First-principles data

- O dangling bond (backed by one Si) near the interface of SiO2 on Si(001) under 1.5% biaxial tension, within non-crystalline SiO2, 5.4 Å from interface no. 1: HSE06 (remark: one site in one model; shallow levels aren't counted) stable charge across the gap of Si -1 e